Calculated properties

Calculations on cyclo[C(CH2CH3)CH2CH2CH2CH2] adsorbed on Ni(111) with rev-vdW-DF2 (remark: this method missed its lab check; some starts fell apart, so it may be short-lived) yield a formation energy (against CH4(g) and H2(g)) of 4.89 eV. With optB88-vdW//rev-vdW-DF2, we obtain for the Sc(N(CH3)2) adsorbate on the Al3Sc(111) slab with a terminating layer of Al and Sc (remark: the same calculation in rev-vdW-DF2 missed its lab check) a formation energy (against Sc(s), CH4(g), NH3(g) and H2(g)) of 0.54 eV. Calculations on CH2CH adsorbed on Ru(10-15) with rev-vdW-DF2 (remark: this method missed its lab check) yield a formation energy (against CH4(g) and H2(g)) of 1.14 eV. With HISS, we obtain for an O vacancy near the interface of SiO2 on the polar faces of GaN (depth 5.8 Å in a-SiO2 from interface 1 with the Ga face (0001) of GaN, site with 2 Si neighbours, E_F = E_V(GaN), referenced to isolated O2 molecules) (remark: one site in one model; includes a wider rearrangement of the stack; not converged with the cell's size; not checked against measurements) a formation energy (charge +1) of 4.63 eV.